Simulation summary

| formula | case | theory | remark | result |
|---|---|---|---|---|
| gas-phase reaction Hf(CH3)2Cp2 + cyclo[OSiH2OSiH2OSiH2OSiH2] → Hf(OSiH2OSiH2OSiH2OSiH2CH3)(CH3)Cp2 | second reactant: a molecular model of a siloxane ring of four Si; surface modeled: silica | ωB97X-D3(BJ) | - | Hf-C distance (reacting bond in the first reactant) 2.25 Å; Hf-C Mayer bond order (reacting bond in the first reactant) 1.07; Hirshfeld charge on the Hf in the first reactant 0.53 e; Si-O distance (reacting bond in the second reactant) 1.63 Å; Si-O Mayer bond order (reacting bond in the second reactant) 1.12; Hirshfeld charge on the Si at the reaction site in the second reactant 0.5 e |
| reactant complex of the gas-phase reaction Hf(CH3O)(MeCp)2(CH3) + HOSiH2OSiH2OH → Hf(OSiH2OSiH2OH)(CH3O)(MeCp)2 + CH4 | singlet; second reactant: a molecular model of a pair of neighbouring silanols; surface modeled: silica | ωB97X-D3(BJ) | - | Hf-C distance (bond that the reaction breaks) 2.25 Å; Hf-C Mayer bond order (bond that the reaction breaks) 1.14; H-O distance (bond that the reaction breaks) 0.97 Å; H-O Mayer bond order (bond that the reaction breaks) 0.85; Hf-O distance (bond that the reaction forms) 3.93 Å; Hf-O Mayer bond order (bond that the reaction forms) 0.04 |
| gaseous HfEt(NMe2) | name: (dimethylamido)(ethyl)hafnium | ωB97X-D3(BJ) | - | Hf-C distance (center to ligand) 2.182 Å; Hf-N distance 2.006 Å; C-Hf-N angle 126 degrees |
| gas-phase reaction Hf(CH3)2Cp2 + Si(NH2)4 → Hf(CH3)(NH2)Cp2 + Si(CH3)(NH2)3 | second reactant: a molecular model of an amino group; surface modeled: silicon nitride | ωB97X-D3(BJ) | - | Hf-C distance (reacting bond in the first reactant) 2.25 Å; Hf-C Mayer bond order (reacting bond in the first reactant) 1.07; Hirshfeld charge on the Hf in the first reactant 0.53 e; Si-N distance (reacting bond in the second reactant) 1.72 Å; Si-N Mayer bond order (reacting bond in the second reactant) 1.18; Hirshfeld charge on the Si in the second reactant 0.46 e |
| transition state of the gas-phase reaction Hf(CH3)2Cp2 + cyclo[NHSiH2NHSiH2] → Hf(cyclo[NSiH2NHSiH2])(CH3)Cp2 + CH4 | singlet path; second reactant: a molecular model of a silazane ring of two Si; surface modeled: silicon nitride | ωB97X-D3(BJ) | - | Hf-C distance (breaking bond) 2.61 Å; Hf-C Mayer bond order (breaking bond) 0.65; H-N distance (breaking bond) 1.22 Å; H-N Mayer bond order (breaking bond) 0.37; Hf-N distance (forming bond) 2.29 Å; Hf-N Mayer bond order (forming bond) 0.48 |
| gas-phase reaction Hf(CH3O)(MeCp)2(CH3) + cyclo[NHSiH2NHSiH2] → Hf(NHSiH2NHSiH2CH3)(CH3O)(MeCp)2 | second reactant: a molecular model of a silazane ring of two Si; surface modeled: silicon nitride | ωB97X-D3(BJ) | - | Hf-C distance (reacting bond in the first reactant) 2.27 Å; Hf-C Mayer bond order (reacting bond in the first reactant) 1.07; Hirshfeld charge on the Hf in the first reactant 0.56 e |
| the transition state of the gas-phase reaction Hf(CH3O)3Cp + cyclo[NHSiH2NHSiH2] → Hf(NHSiH2NHSiH2(cyclo[CHCHCHCHCH]))(CH3O)3 | singlet path; second reactant: a molecular model of a silazane ring of two Si; surface modeled: silicon nitride | ωB97X-D3(BJ) | another of the model's groups binds in the highest saddle, which may lie too low | Hf-C distance (breaking bond) 2.65 Å; Hf-C Mayer bond order (breaking bond) 0.38; Si-N distance (breaking bond) 1.88 Å; Si-N Mayer bond order (breaking bond) 0.76; Hf-N distance (forming bond) 2.23 Å; Hf-N Mayer bond order (forming bond) 0.53 |
| gaseous Hf(vinyl)4 | - | PBE0-D3(BJ) | - | Hf-C distance (centre to ligand) 2.177 Å; intrinsic atomic orbital charge on the central Hf 1.29 e; Bader charge on the central Hf 2.29 e |
| reactant complex of the gas-phase reaction Hf(CH3O)3Cp + SiH3NHSiH3 → Hf(N(SiH3)2)(CH3O)3 + CpH | singlet; second reactant: a molecular model of an imide bridge; surface modeled: silicon nitride | ωB97X-D3(BJ) | - | Hf-C distance (bond that the reaction breaks) 2.49 Å; Hf-C Mayer bond order (bond that the reaction breaks) 1.68; H-N distance (bond that the reaction breaks) 1.02 Å; H-N Mayer bond order (bond that the reaction breaks) 0.89; Hf-N distance (bond that the reaction forms) 2.34 Å; Hf-N Mayer bond order (bond that the reaction forms) 0.39 |
| gas-phase reaction HfCpCl3 + Si(OOH)(OSiH3)3 → Hf(OOSi(OSiH3)3)Cl3 + CpH | second reactant: a molecular model of a hydroperoxide; surface modeled: silica | ωB97X-D3(BJ) | - | Hf-C distance (reacting bond in the first reactant) 2.47 Å; Hf-C Mayer bond order (reacting bond in the first reactant) 1.82; Hirshfeld charge on the Hf in the first reactant 0.56 e; H-O distance (reacting bond in the second reactant) 0.97 Å; H-O Mayer bond order (reacting bond in the second reactant) 0.96 |
| transition state of the gas-phase reaction HfCp2Cl2 + SiH(NH2)3 → HfHCpCl2 + Si(NH2)3(cyclo[CHCHCHCHCH]) | singlet path; second reactant: a molecular model of a hydride on nitride; surface modeled: silicon nitride | ωB97X-D3(BJ) | - | Hf-C distance (breaking bond) 2.49 Å; Hf-C Mayer bond order (breaking bond) 0.91; Si-H distance (breaking bond) 1.67 Å; Si-H Mayer bond order (breaking bond) 0.40; Hf-H distance (forming bond) 1.94 Å; Hf-H Mayer bond order (forming bond) 0.51 |
| the gas-phase reaction Hf(CH3)2Cp2 + cyclo[NHSiH2NHSiH2] → Hf(NHSiH2NHSiH2(cyclo[CHCHCHCHCH]))(CH3)2Cp | second reactant: a molecular model of a silazane ring of two Si; surface modeled: silicon nitride | ωB97X-D3(BJ) | - | Hf-C distance (reacting bond in the first reactant) 2.50 Å; Hf-C Mayer bond order (reacting bond in the first reactant) 1.67; Hirshfeld charge on the Hf in the first reactant 0.53 e |
| transition state of the gas-phase reaction HfCpCl3 + SiH(OSiH3)3 → HfHCl3 + Si(OSiH3)3(cyclo[CHCHCHCHCH]) | singlet path; second reactant: a molecular model of a hydride; surface modeled: silica | ωB97X-D3(BJ) | another of the model's groups binds in the highest saddle, which may lie too low | Hf-C distance (breaking bond) 2.37 Å; Hf-C Mayer bond order (breaking bond) 0.91; Si-H distance (breaking bond) 1.52 Å; Si-H Mayer bond order (breaking bond) 0.67; Hf-H distance (forming bond) 2.14 Å; Hf-H Mayer bond order (forming bond) 0.27 |
| gaseous HfMe3 | - | PBE0-D3(BJ) | - | Hf-C distance (centre to ligand) 2.186 Å; intrinsic atomic orbital charge on the central Hf 1.19 e; Bader charge on the central Hf 1.77 e |
| gas-phase reaction Hf(CH3)2Cp2 + Si(OH)2(OSiH3)2 → Hf(OSi(OH)(OSiH3)2)(CH3)2Cp + CpH | second reactant: a molecular model of a geminal silanol; surface modeled: silica | ωB97X-D3(BJ) | - | Hf-C distance (reacting bond in the first reactant) 2.50 Å; Hf-C Mayer bond order (reacting bond in the first reactant) 1.67; Hirshfeld charge on the Hf in the first reactant 0.53 e; H-O distance (reacting bond in the second reactant) 0.96 Å; H-O Mayer bond order (reacting bond in the second reactant) 0.93 |
| gas-phase reaction HfCpCl3 + SiH(OSiH3)3 → Hf(Si(OSiH3)3)Cl3 + CpH | second reactant: a molecular model of a hydride; surface modeled: silica | ωB97X-D3(BJ) | - | Hf-C distance (reacting bond in the first reactant) 2.47 Å; Hf-C Mayer bond order (reacting bond in the first reactant) 1.82; Hirshfeld charge on the Hf in the first reactant 0.56 e; H-Si distance (reacting bond in the second reactant) 1.47 Å; H-Si Mayer bond order (reacting bond in the second reactant) 0.97 |
| intermediate of the gas-phase reaction HfCp2Cl2 + HOSiH2OSiH2OH → Hf(OSiH2OSiH2OH)CpCl2 + CpH | singlet, whose only reacting bonds are the old H-O and the new Hf-O and the new H-C; path: direct proton transfer from the second OH; second reactant: a molecular model of a pair of neighbouring silanols; surface modeled: silica | ωB97X-D3(BJ) | - | Hf-C distance (bond that the reaction breaks) 3.39 Å; Hf-C Mayer bond order (bond that the reaction breaks) 0.17; H-O distance (shorter bond that the reaction breaks) 0.97 Å; H-O Mayer bond order (shorter bond that the reaction breaks) 0.87; H-O distance (longer bond that the reaction breaks) 2.64 Å; H-O Mayer bond order (longer bond that the reaction breaks) 0.00 |
| reactant complex of the gas-phase reaction Hf(CH3)2Cp2 + Si(OH)2(OSiH3)2 → Hf(OSi(OH)(OSiH3)2)(CH3)2Cp + CpH | singlet; second reactant: a molecular model of a geminal silanol; surface modeled: silica | ωB97X-D3(BJ) | - | Hf-C distance (bond that the reaction breaks) 2.49 Å; Hf-C Mayer bond order (bond that the reaction breaks) 1.75; H-O distance (bond that the reaction breaks) 0.97 Å; H-O Mayer bond order (bond that the reaction breaks) 0.89; Hf-O distance (bond that the reaction forms) 4.08 Å; Hf-O Mayer bond order (bond that the reaction forms) 0.00 |
| the gas-phase reaction Hf(CH3O)(MeCp)2(CH3) + SiH(NH2)3 → HfH(CH3O)(MeCp)2 + Si(CH3)(NH2)3 | second reactant: a molecular model of a hydride on nitride; surface modeled: silicon nitride | ωB97X-D3(BJ) | - | Hf-C distance (reacting bond in the first reactant) 2.27 Å; Hf-C Mayer bond order (reacting bond in the first reactant) 1.07; Hirshfeld charge on the Hf in the first reactant 0.56 e; Si-H distance (reacting bond in the second reactant) 1.49 Å; Si-H Mayer bond order (reacting bond in the second reactant) 0.95; Hirshfeld charge on the Si in the second reactant 0.42 e |
| transition state of the gas-phase reaction HfCpCl3 + Si(NH2)4 → Hf(NH2)Cl3 + Si(NH2)3(cyclo[CHCHCHCHCH]) | singlet path, step 2 of 2; second reactant: a molecular model of an amino group; surface modeled: silicon nitride | ωB97X-D3(BJ) | another of the model's groups binds in the highest saddle, which may lie too low | Hf-C distance (bond that the reaction breaks) 3.00 Å; Hf-C Mayer bond order (bond that the reaction breaks) 0.32; Si-N distance (bond that the reaction breaks) 2.79 Å; Si-N Mayer bond order (bond that the reaction breaks) 0.11; Hf-N distance (bond that the reaction forms) 2.09 Å; Hf-N Mayer bond order (bond that the reaction forms) 0.98 |
| gas-phase reaction Hf(CH3)2Cp2 + SiH3NHSiH3 → Hf(N(SiH3)2)(CH3)Cp2 + CH4 | second reactant: a molecular model of an imide bridge; surface modeled: silicon nitride | ωB97X-D3(BJ) | - | Hf-C distance (reacting bond in the first reactant) 2.25 Å; Hf-C Mayer bond order (reacting bond in the first reactant) 1.07; Hirshfeld charge on the Hf in the first reactant 0.53 e; H-N distance (reacting bond in the second reactant) 1.01 Å; H-N Mayer bond order (reacting bond in the second reactant) 0.91 |